{"compound": "Au(111) whose terrace holds 7.7 F atoms per nm²", "system": "etch step *AuF2 + *F → AuF3(g) (the Au is an adatom, and takes F from the terrace), 1.16 nm² cell", "method": "r2SCAN+rVV10", "remark": "a structure isn't fully relaxed", "interatomic Au-F distance in the activated complex (bond made by the reaction) [angstrom]": 2.04, "Au-F separation at the saddle point (bond broken in the reaction) [angstrom]": 3.03, "ω_imag at the TS, lower bound on its absolute value [cm⁻¹]": 90}